beta-aluminium titanate (space group Cmcm), Cl-on-O substitution (Cl<sub>O</sub>), frac. coords [0, 0.04, 0.62], Wyckoff symbol 8f | r²SCAN with HSE06 band edges | unpaired electron number in the q = +1 state: 0.00 | unpaired electron number in the q = 0 state: 1
tetragonal ZnMg<sub>2</sub>N<sub>2</sub> (space group I4/mmm), C-on-N substitution (C<sub>N</sub>) | r²SCAN with HSE06 band edges | unpaired electron number in the q = +3 state: 0.00 | unpaired electron number in the q = +2 state: 1 | unpaired electron number in the q = +1 state: 0.00 | unpaired electron number in the q = 0 state: 1 | unpaired electron number in the q = -1 state: 0.00
triclinic InZn<sub>3</sub>AgS<sub>5</sub> (space group P1), Sn-on-In substitution (Sn<sub>In</sub>), Wyckoff position 1a (1.0, 0.6, 0.8) | r²SCAN with HSE06 band edges | unpaired electron number in the q = +1 state: 0.00 | unpaired electron number in the q = 0 state: 1 | unpaired electron number in the q = -1 state: 0.00
cubic uranium(VI) oxide (space group Pm-3m), Nb-on-U substitution (Nb<sub>U</sub>) | r²SCAN with HSE06 band edges (remark: further charges may be stable; The perfect crystal gains by a distortion that a defect or a carrier set off in another calculation, so it is probably unstable at 0 K, and these numbers are for the undistorted form) | unpaired electron number in the q = +2 state: 1 | unpaired electron number in the q = -1 state: 0.00
monoclinic LuYO<sub>4</sub> (space group Cm), Y vacancy (V<sub>Y</sub>) | r²SCAN with HSE06 band edges (remark: further charges may be stable) | unpaired electron number in the q = -2 state: 1 | unpaired electron number in the q = -3 state: 0.00
tetragonal Sr<sub>3</sub>Te<sub>2</sub>S (space group I4/mmm), Te vacancy (V<sub>Te</sub>) | r²SCAN+rVV10 with HSE06 band edges (remark: further charges may be stable) | unpaired electron number in the q = +2 state: 0.00 | unpaired electron number in the q = +1 state: 1 | unpaired electron number in the q = 0 state: 0.00
orthorhombic magnesium tantalate (space group Pbcn), Cl-on-O substitution (Cl<sub>O</sub>), crystallographic site 8d, x/a = 0.08, y/b = 0.12, z/c = 0.59 | r²SCAN with HSE06 band edges (remark: further charges may be stable) | unpaired electron number in the q = +1 state: 0.00 | unpaired electron number in the q = 0 state: 1 | unpaired electron number in the q = -1 state: 0.00
LuAG (lutetium aluminum garnet), Al self-interstitial (Al<sub>i</sub>) | r²SCAN with HSE06 band edges (remark: further charges may be stable) | unpaired electron number in the q = +3 state: 0.00 | unpaired electron number in the q = +2 state: 1 | unpaired electron number in the q = +1 state: 0.00
monoclinic Mg<sub>2</sub>Si<sub>2</sub>As<sub>3</sub>P (space group C2), Ni-on-Mg substitution (Ni<sub>Mg</sub>) | r²SCAN with HSE06 band edges | unpaired electron number in the q = 0 state: 2 | unpaired electron number in the q = -1 state: 1
La4Al2O9 (space group P21/c), Mg on Al's site, site 4e at 0.15 0.19 0.62 | r²SCAN with HSE06 band edges (remark: further charges may be stable) | unpaired electron number in the q = 0 state: 1 | unpaired electron number in the q = -1 state: 0.00
zinc-blende GeSi (space group F-43m), Ca on Ge's site | r²SCAN with HSE06 band edges (remark: further charges may be stable) | unpaired electron number in the q = 0 state: 0.00 | unpaired electron number in the q = -1 state: 1 | unpaired electron number in the q = -2 state: 0.00
orthorhombic YBO<sub>2</sub>Se (space group Cmc2<sub>1</sub>), Zr-on-Y substitution (Zr<sub>Y</sub>) | r²SCAN with HSE06 band edges | unpaired electron number in the q = +1 state: 0.00 | unpaired electron number in the q = 0 state: 1 | unpaired electron number in the q = -1 state: 2
monoclinic Ga<sub>2</sub>TeS<sub>2</sub> (space group Cc), N-on-Te substitution (N<sub>Te</sub>) | r²SCAN+rVV10 with HSE06 band edges (remark: further charges may be stable) | unpaired electron number in the q = 0 state: 1 | unpaired electron number in the q = -1 state: 0.00
monoclinic aluminium niobate, vanadium-on-Nb substitution | r²SCAN with HSE06 band edges (remark: Its formation energy is below zero at every Fermi level, so either the crystal takes up this defect in bulk, or a competing phase that would limit it isn't listed) | unpaired electron number in the q = +1 state: 1 | unpaired electron number in the q = 0 state: 0.00 | unpaired electron number in the q = -1 state: 1
MgZnSe2 (space group Pmc21), Se on Zn's site | r²SCAN+rVV10 with HSE06 band edges (remark: further charges may be stable) | unpaired electron number in the q = +2 state: 0.00 | unpaired electron number in the q = +1 state: 1 | unpaired electron number in the q = 0 state: 0.00 | unpaired electron number in the q = -2 state: 0.00
wurtzite boron phosphide, O-on-P substitution (O<sub>P</sub>) | r²SCAN with HSE06 band edges | unpaired electron number in the q = +1 state: 0.00 | unpaired electron number in the q = 0 state: 1 | unpaired electron number in the q = -1 state: 0.00
monoclinic silicon diselenide (space group P2<sub>1</sub>/c), B-on-Si substitution (B<sub>Si</sub>), on the 4e position, fractional coordinates 0.36, 0.2, 0.36 | r²SCAN+rVV10 with HSE06 band edges | unpaired electron number in the q = +1 state: 0.00 | unpaired electron number in the q = 0 state: 1 | unpaired electron number in the q = -1 state: 0.00
monoclinic gallium niobate (space group C2/m), Nb self-interstitial (Nb<sub>i</sub>) | r²SCAN with HSE06 band edges | unpaired electron number in the q = +5 state: 0.00 | unpaired electron number in the q = +4 state: 1 | unpaired electron number in the q = +3 state: 2 | unpaired electron number in the q = +2 state: 1 | unpaired electron number in the q = +1 state: 0.00 | unpaired electron number in the q = 0 state: 1
monoclinic SrSiN<sub>2</sub> (space group P2<sub>1</sub>/c), Si self-interstitial (Si<sub>i</sub>) | r²SCAN with HSE06 band edges (remark: further charges may be stable) | unpaired electron number in the q = +4 state: 0.00 | unpaired electron number in the q = +2 state: 0.00 | unpaired electron number in the q = +1 state: 1 | unpaired electron number in the q = 0 state: 0.00
Zn4P6N12S (space group I-43m), Al on Zn's site | r²SCAN with HSE06 band edges | unpaired electron number in the q = +1 state: 0.00 | unpaired electron number in the q = 0 state: 1 | unpaired electron number in the q = -1 state: 0.00
rhombohedral SmNa<sub>3</sub>Br<sub>6</sub> (space group R-3), Br vacancy (V<sub>Br</sub>) | r²SCAN+rVV10 with HSE06 band edges | unpaired electron number in the q = +1 state: 0.00 | unpaired electron number in the q = 0 state: 1 | unpaired electron number in the q = -1 state: 0.00
tetragonal CdMgSi<sub>2</sub>P<sub>4</sub> (space group I-4), Si vacancy (V<sub>Si</sub>), Wyck. 2d, x/a = 0, y/b = 0.5, z/c = 0.75 | r²SCAN with HSE06 band edges (remark: further charges may be stable) | unpaired electron number in the q = +2 state: 0.00 | unpaired electron number in the q = +1 state: 1 | unpaired electron number in the q = 0 state: 0.00 | unpaired electron number in the q = -3 state: 1
monoclinic Mg<sub>3</sub>Se<sub>2</sub>S (space group Cc), Al-on-Mg substitution (Al<sub>Mg</sub>), Wyckoff position 4a (0.0, 0.24, 0.51) | r²SCAN+rVV10 with HSE06 band edges (remark: further charges may be stable) | unpaired electron number in the q = +1 state: 0.00 | unpaired electron number in the q = 0 state: 1
Mg2Ge3O8 (space group C2/m), interstitial Ge | r²SCAN with HSE06 band edges | unpaired electron number in the q = +4 state: 0.00 | unpaired electron number in the q = +2 state: 0.00 | unpaired electron number in the q = +1 state: 1 | unpaired electron number in the q = 0 state: 0.00 | unpaired electron number in the q = -1 state: 1 | unpaired electron number in the q = -2 state: 0.00